Simulation summary

[r²SCAN] InAl3As4 in P-43m, Fe on Al's site, an ordered alloy: QTAIM charge of the Fe atom with the defect in the 0 charge state = 0.88 e, QTAIM charge of the Fe atom with the defect in the -1 charge state = 0.76 e
[r²SCAN] rhombohedral LaAlO₃, Fe-on-Al substitution (FeAl): QTAIM charge of the Fe atom with the defect in the +2 charge state = 1.98 e, QTAIM charge of the Fe atom with the defect in the 0 charge state = 1.86 e, QTAIM charge of the Fe atom with the defect in the -1 charge state = 1.44 e